Simulation summary

Task: estimate the hybrid DFT (HSE06) result for the Cl-Si pair (Cl<sub>O</sub>–Si<sub>Al</sub>) in sapphire (Al<sub>2</sub>O<sub>3</sub>) (charge -1, spin 1/2, about C1 symmetry, nucleus: O with 4 Al at 1.87 to 1.98 Å, 2.72 Å from the atom with the most spin).
Answer: oxygen-17 hyperfine interaction tensor eigenvalue closest to zero -20.4 MHz, ¹⁷O A-tensor eigenvalue of intermediate magnitude -20.5 MHz, ¹⁷O HFC principal value A<sub>ii</sub> (greatest in magnitude) -29.4 MHz and core-polarisation term of the isotropic ¹⁷O HFCC 1.97 MHz

Q: What does hybrid DFT (HSE06) give for Mn on the Hf site in hafnon (HfSiO<sub>4</sub>) (charge +2, spin 5/2, about Cs symmetry, nucleus: O with 1 Si at 1.72 Å and 1 Mn at 2.07 Å, 2.07 Å from the atom with the most spin)?
A: The oxygen-17 hyperfine interaction tensor eigenvalue closest to zero is -8.65 MHz, the ¹⁷O A-tensor eigenvalue of intermediate magnitude is -32.1 MHz, the ¹⁷O HFC principal value A<sub>ii</sub> (greatest in magnitude) is -45.3 MHz and the core-polarisation term of the isotropic ¹⁷O HFCC is 17.2 MHz.

Task: estimate the hybrid DFT (HSE06) result for the Ga-vacancy pair (Ga<sub>Mg</sub>–Vac<sub>Mg</sub>) in MgO (Fm-3m) (charge 0, spin 1/2, about Cs symmetry, nucleus: O with 6 Mg at 2.08 to 2.15 Å, 2.95 Å from the atom with the most spin) (remark: HSE06, which gave the structure, may spread the hole too far).
Answer: oxygen-17 hyperfine interaction tensor eigenvalue closest to zero 2.54 MHz, ¹⁷O A-tensor eigenvalue of intermediate magnitude 2.56 MHz, ¹⁷O HFC principal value A<sub>ii</sub> (greatest in magnitude) -9.88 MHz and core-polarisation term of the isotropic ¹⁷O HFCC 3.27 MHz

Q: What does hybrid DFT (HSE06) give for Hf on Y's site next to N on O's site in cubic Y2O3 (Ia-3) (charge +1, spin 1/2, on the Y site with 6 O at a mean 2.28 Å, about C1 symmetry, nucleus: O with 4 Y at 2.21 to 2.34 Å, 4.66 Å from the atom with the most spin)?
A: The oxygen-17 hyperfine interaction tensor eigenvalue closest to zero is -2.78 MHz, the ¹⁷O A-tensor eigenvalue of intermediate magnitude is -2.82 MHz, the ¹⁷O HFC principal value A<sub>ii</sub> (greatest in magnitude) is -9.27 MHz and the core-polarisation term of the isotropic ¹⁷O HFCC is 1.74 MHz.

Q: What does hybrid DFT (HSE06) give for Fe on Ge's site in rutile GeO2 (P42/mnm) (charge +1, spin 3/2, about D2h symmetry, nucleus: O with 3 Ge at 1.87 to 1.94 Å, 4.3 Å from the atom with the most spin, mean of 2 alike)?
A: The oxygen-17 hyperfine interaction tensor eigenvalue closest to zero is -0.91 MHz, the ¹⁷O A-tensor eigenvalue of intermediate magnitude is -0.96 MHz, the ¹⁷O HFC principal value A<sub>ii</sub> (greatest in magnitude) is 1.46 MHz and the core-polarisation term of the isotropic ¹⁷O HFCC is -0.74 MHz.

Q: What does hybrid DFT (HSE06) give for the Y-vacancy pair (Y<sub>Zr</sub>–Vac<sub>O</sub>) in ordered Hf<sub>0.5</sub>Zr<sub>0.5</sub>O<sub>2</sub> (Pc) (polar orthorhombic phase, Hf and Zr in alternate (001) planes, charge 0, spin 1/2, on the O site with 1 Hf and 2 Zr at a mean 2.11 Å, about C1 symmetry, nucleus: O with 2 Zr at 2.06 to 2.28 Å and 2 Hf at 2.13 to 2.25 Å, 5.48 Å from the atom with the most spin)?
A: The oxygen-17 hyperfine interaction tensor eigenvalue closest to zero is -8.11 MHz, the ¹⁷O A-tensor eigenvalue of intermediate magnitude is -8.14 MHz, the ¹⁷O HFC principal value A<sub>ii</sub> (greatest in magnitude) is -13.1 MHz and the core-polarisation term of the isotropic ¹⁷O HFCC is 1.08 MHz.

Q: What does hybrid DFT (HSE06) give for the Y-vacancy pair (Y<sub>Zr</sub>–Vac<sub>O</sub>) in m-ZrO<sub>2</sub> (charge 0, spin 1/2, on the O site with 3 Zr at a mean 2.09 Å, about C1 symmetry, nucleus: O with 2 Zr at 2.03 to 2.07 Å and 1 Y at 2.24 Å, 3.67 Å from the atom with the most spin)?
A: The oxygen-17 hyperfine interaction tensor eigenvalue closest to zero is -4.56 MHz, the ¹⁷O A-tensor eigenvalue of intermediate magnitude is -4.74 MHz, the ¹⁷O HFC principal value A<sub>ii</sub> (greatest in magnitude) is -9.96 MHz and the core-polarisation term of the isotropic ¹⁷O HFCC is 1.26 MHz.

Task: estimate the hybrid DFT (HSE06) result for N on O's site next to Ta on Hf's site in monoclinic HfO2 (P21/c) (charge +1, spin 1/2, on the O site with 3 Hf at a mean 2.08 Å, about C1 symmetry, nucleus: O with 1 Ta at 2.17 Å and 3 Hf at 2.18 to 2.29 Å, 2.85 Å from the atom with the most spin) (remark: this charge is never the stable one).
Answer: oxygen-17 hyperfine interaction tensor eigenvalue closest to zero -4.01 MHz, ¹⁷O A-tensor eigenvalue of intermediate magnitude -4.14 MHz, ¹⁷O HFC principal value A<sub>ii</sub> (greatest in magnitude) -15.2 MHz and core-polarisation term of the isotropic ¹⁷O HFCC 2.76 MHz

Q: What does hybrid DFT (HSE06) give for the Sn-vacancy pair (Sn<sub>Ga</sub>–Vac<sub>Ga</sub>) in monoclinic Ga<sub>2</sub>O<sub>3</sub> (charge -1, spin 1/2, on the Ga site with 4 O at a mean 1.84 Å and the Ga site with 4 O at a mean 1.84 Å, about Cs symmetry, nucleus: O with 2 Ga at 1.98 to 1.99 Å, with the most spin) (remark: this charge is never the stable one)?
A: The oxygen-17 hyperfine interaction tensor eigenvalue closest to zero is 88.4 MHz, the ¹⁷O A-tensor eigenvalue of intermediate magnitude is 90.8 MHz, the ¹⁷O HFC principal value A<sub>ii</sub> (greatest in magnitude) is -317 MHz and the core-polarisation term of the isotropic ¹⁷O HFCC is 116 MHz.

Q: What does hybrid DFT (HSE06) give for Bi on the Zn site in wurtzite ZnO (P6<sub>3</sub>mc) (charge +2, spin 1/2, about C3v symmetry, nucleus: O with 4 Zn at 1.98 to 2.07 Å, 3.16 Å from the atom with the most spin)?
A: The oxygen-17 hyperfine interaction tensor eigenvalue closest to zero is -0.75 MHz, the ¹⁷O A-tensor eigenvalue of intermediate magnitude is -0.75 MHz, the ¹⁷O HFC principal value A<sub>ii</sub> (greatest in magnitude) is -7.34 MHz and the core-polarisation term of the isotropic ¹⁷O HFCC is 1.56 MHz.

Task: estimate the hybrid DFT (HSE06) result for Ru on the Ti site in rutile TiO<sub>2</sub> (charge +2, spin 1, about C2 symmetry, nucleus: O with 2 Ti at 1.93 Å and 1 Ru at 2.07 Å, 2.07 Å from the atom with the most spin).
Answer: oxygen-17 hyperfine interaction tensor eigenvalue closest to zero 1.31 MHz, ¹⁷O A-tensor eigenvalue of intermediate magnitude 2.25 MHz, ¹⁷O HFC principal value A<sub>ii</sub> (greatest in magnitude) -2.46 MHz and core-polarisation term of the isotropic ¹⁷O HFCC 0.86 MHz

Task: estimate the hybrid DFT (HSE06) result for the Ge-O pair (Ge<sub>La</sub>–O<sub>i</sub>) in hexagonal La<sub>2</sub>O<sub>3</sub> (charge +2, spin 1/2, about C1 symmetry, nucleus: O with 1 O at 1.32 Å and 3 La at 2.58 to 3.27 Å, part of the defect and with the most spin).
Answer: oxygen-17 hyperfine interaction tensor eigenvalue closest to zero 49.9 MHz, ¹⁷O A-tensor eigenvalue of intermediate magnitude 52.5 MHz, ¹⁷O HFC principal value A<sub>ii</sub> (greatest in magnitude) -235 MHz and core-polarisation term of the isotropic ¹⁷O HFCC 79.2 MHz

Task: estimate the hybrid DFT (HSE06) result for Cd on the Si site in low quartz (SiO<sub>2</sub>) (charge +1, spin 3/2, about C1 symmetry, nucleus: O with 1 Si at 1.59 Å and 1 Cd at 2.02 Å, 2.58 Å from the atom with the most spin) (remark: a lower, rearranged state exists).
Answer: oxygen-17 hyperfine interaction tensor eigenvalue closest to zero -9.57 MHz, ¹⁷O A-tensor eigenvalue of intermediate magnitude -11.2 MHz, ¹⁷O HFC principal value A<sub>ii</sub> (greatest in magnitude) -21.1 MHz and core-polarisation term of the isotropic ¹⁷O HFCC 3.32 MHz